Calculated properties

ordered Sn0.25Si0.75 in Pmma, no. 51, (100)-oriented surface, slab thickness 7.9 Å, H-passivated; PBEsol; calculated smallest direct gap: 0.861 eV
Hf4Zr2C5N in Cm, no. 8; PBEsol; energy of formation: -1.2 eV/atom
K2PtH4 (potassium platinum hydride) in I4/mmm, no. 139, (100)-oriented surface, film 14.2 angstroms in thickness; PBE; calculated band gap: 2.5 eV
Ti2HfCN2 in P-3m1, no. 164, neutral C vacancy, relative to the pure elements, supercell of 24 atoms; PET-OMat-S (machine-learned potential); defect formation energy: 1.4 eV
HgMg4ZnS4Se2 in Cm, no. 8, Bi on the S site (site 1 of 4), substituted fraction x = 1/8; PBE; substitution energy: 3.4 eV
Si2Ge5C in P-42m; GFN1-xTB (tight binding); density of states within about 0.4 eV of the Fermi level: 0.195 states/eV per atom; shear modulus (Hill average): 37.66 GPa; Young's modulus (Hill average): 98.42 GPa; energy of mixing from Si3Ge5 and Ge5C3 in the P-43m structure: 111.1 meV/atom; Poisson's ratio (Hill average): 0.307; Vickers hardness (empirical estimate): 5.687 GPa
Al2NP in R3m, no. 160; SevenNet-l3i5+D3(BJ) (machine-learned potential); bulk modulus: 110 GPa
Co in Fd-3m, no. 227, (111)-oriented surface, film 9.4 angstroms in thickness; PBE; work function: 5.0 eV; vs experiment: Co (hcp, P63/mmc): work function = 5 eV
wurtzite AlN in P6_3mc, no. 186, (10-10)-oriented surface, film 8.1 angstroms in thickness; PBEsol; electron affinity: 3.2 eV; vs experiment: AlN (P63mc): electron affinity = 1.9 eV
TiPtSi in Pnma, (010) surface, 7.6 Å film; PW91 (remark: doubtful: it includes the strain energy of another functional's geometry); surface energy: 2.2 J/m2
Ti4CdAlC2 (titanium cadmium aluminum carbide) in P-6m2, no. 187; PBEsol; density of states within about 0.4 eV of the Fermi level: 0.537 states/eV per atom
Mg3CdZn2O6 (magnesium cadmium zinc oxide) in P3m1, no. 156; MACE-MPA-0 (machine-learned potential); shear modulus (Hill average): 37.24 GPa; Young's modulus (Hill average): 100.6 GPa; elastic constant C11: 164.3 GPa; elastic constant C12: 89.03 GPa; elastic constant C13: 81.32 GPa; elastic constant C33: 175.3 GPa